| Formula | Case | Theory | Remark | Formation energy per metal atom (reference: bulk metal) [eV] | per-atom atomization energy of the supported cluster, to free atoms and the bare surface [eV] |
|---|---|---|---|---|---|
| a 2-atom Mo cluster on Si(100)-(2×1), with one NH2 and one H on each dimer, and every NH2 on the same side of the row | lowest form found, including any reaction with the surface | r²SCAN+rVV10 | this method missed its lab check; may include a change of the surface itself; an atom lies within the surface; it reacts with the surface, and a lower structure may well be missing | 2.30 | 3.69 |